Computed values

According to ωB97M-V/SMD//B3LYP-D4, the cleavage of the Ti–O bond by H2SO4 in water for the Ti(OH)3-OTi(OH)3 cluster model of TiO2 (explicit solvation by 3 extra waters, 1 molar etchant in preassociated form, bond from metal to entering group formed first) (remark: this method missed its lab check; the change with temperature is unreliable; a lower path may exist; the metal has fewer neighbors than in many solids, so may react far more easily than its film; the metal may hold too few waters; ωB97M-V's barriers on metals are below measured ones; forms with a further bridge, which can be much lower, were left out) has a Gibbs free energy barrier at 80 °C (largest rise from the reactants or any preceding minimum) of 43.7 kJ mol⁻¹, a log10 of the per-bond transition state theory rate in s⁻¹ at 80 °C with 1 M preformed etchant complex of 6.4, a Gibbs free energy barrier at 160 °C (largest rise from the reactants or any preceding minimum) of 56.8 kJ mol⁻¹ and a log10 of the per-bond transition state theory rate in s⁻¹ at 160 °C with 1 M preformed etchant complex of 6.1.
According to ωB97M-V/SMD//B3LYP-D4, peracetic acid oxidation of the Ge–Ge bond of the Ge model cluster GeHF2–GeH3 in water (explicit solvation by 3 extra waters, 1 molar etchant, oxidation in more than one elementary step) (remark: this method missed its lab check; the change with temperature is unreliable; ωB97M-V's barriers for Ge and SiGe are far above those from measured etch rates) has a Gibbs free energy barrier at 80 °C (largest rise from the reactants or any preceding minimum) of 126.5 kJ mol⁻¹ and a log10 of the pseudo-first-order Eyring rate constant per bond in s⁻¹ at 80 °C and 1 mol/L etchant of -5.8.
According to ωB97M-V/SMD//B3LYP-D4, the aqueous cleavage of the Si-Si bond of Si(OH)F2-SiH3 (a cluster model of silicon) by F⁻ (3 further explicit waters, etchant at 1 mol/L, associative path) (remark: this method missed its lab check; the change with temperature is unreliable) has a Gibbs free energy barrier at 80 °C (largest rise from the reactants or any preceding minimum) of 72.4 kJ mol⁻¹ and a log10 of the pseudo-first-order Eyring rate constant per bond in s⁻¹ at 80 °C and 1 mol/L etchant of 2.2.
According to ωB97M-V/SMD//B3LYP-D4, the aqueous oxidation of the Si-Si bond of SiF-Si under the dimer of a nine-atom cage cut from Si(100) and capped with H (a cluster model of silicon) by H2O2 (explicit solvation by 3 extra waters, 1 molar etchant, oxidation in more than one elementary step) (remark: this method missed its lab check; the change with temperature is unreliable) has a Gibbs free energy barrier at 80 °C (largest rise from the reactants or any preceding minimum) of 96.0 kJ mol⁻¹ and a log10 of the pseudo-first-order Eyring rate constant per bond in s⁻¹ at 80 °C and 1 mol/L etchant of -1.3.